Calculated properties

usovite-type Ba₂CaCoFe₂F₁₄ was studied in r2SCAN+U, where its energy above hull equals 0.0 meV/atom and its density equals 4.58 g/cm³.

the silver copper platinum oxide Ag₂CuPt₂O₆ (No. 12) was studied in r2SCAN+U, where its mean spins with what they induce (Cu) equals 1 μB.

Tb2BiO2 (I4/mmm) was studied in r²SCAN, where its electrons per atom (filled shells, Tb 5d) equals 1.4, its band centre from the Fermi level (filled shells, Tb 5d) equals -4.54 eV, its electrons per atom (filled shells, Bi 6s) equals 1.8, its band centre from the Fermi level (filled shells, Bi 6s) equals -10.64 eV, its electrons per atom (filled shells, Bi 6p) equals 3.7 and its band centre from the Fermi level (filled shells, Bi 6p) equals -2.00 eV.

the rubidium platinum uranium sulfide Rb₂Pt₃US₆ (No. 69) was studied in r²SCAN, where its mean Bader charge (Rb) equals 0.86 e, its mean Bader charge (Pt) equals 0.15 e, its mean Bader charge (U) equals 2.09 e and its mean Bader charge (S) equals -0.71 e.

Within r2SCAN+rVV10, BiGe2Te4 (Cmcm) is found to have a quadrupole coupling size (Ge) of 15.5 MHz and a highest NQR line (Ge) of 2.58 MHz.

barium zincate (No. 166) was studied in r²SCAN, where its bulk modulus equals 54 GPa.

the zinc beryllium selenide Zn₃BeSe₄ (No. 215) was studied in r²SCAN, where its gap slope with pressure equals 72.8 meV/GPa, its theoretical gap slope with log volume equals -4.99 eV, its theoretical least direct gap slope with log volume equals -4.99 eV and its hydrostatic bulk modulus equals 68.5 GPa.

Within r²SCAN, intermetallic Ta₃Ag (No. 65) is found to have a permittivity at 633 nm (ε1) of -12 and a permittivity at 633 nm (ε2) of 20.